crystal; symmetry; functional; result
monoclinic Co2ClF3; C2/m, no. 12; HSE06; calculated band gap 4.74 eV
adamite-type cobalt hydroxide phosphate; -; r²SCAN+U; "average Bader charge of Co 1.45 e; average Bader charge of H 0.59 e; average Bader charge of P 3.87 e; average Bader charge of O -1.47 e"
tetragonal SnPt4Ba2As3; P-4m2, no. 115; r2SCAN; "reflectivity (450 nm) 37 %; reflectivity (550 nm) 49 %; reflectivity (633 nm) 49 %; reflectivity (650 nm) 50 %"
monoclinic TiMnSe3; P2_1/m, no. 11; HSE06; calculated E_g^dir 0.94 eV
orthorhombic AlHf2Si3; Amm2, no. 38; r2SCAN; compression modulus 133 GPa
Li2SiAs2; Ibam; r2SCAN; crystallographic density D_x 3.18 g/cm^3
triclinic C26H24CdF2N8O10; P-1, no. 2; r²SCAN+rVV10; "m_h* along [01−1] 2.8 m_0; hole band mass in a direction inclined at 12° to [100] 8.1 m_0"
tetragonal AlGa2Cu9; P4/mmm, no. 123; r2SCAN; "shear modulus 45.7 GPa; E 125 GPa; negative ratio of transverse to axial strain 0.36; crystallographic density D_x 8.44 g/cm^3; bulk modulus of elasticity 150 GPa; universal anisotropy index (5G_V/G_R + K_V/K_R − 6) 4.3"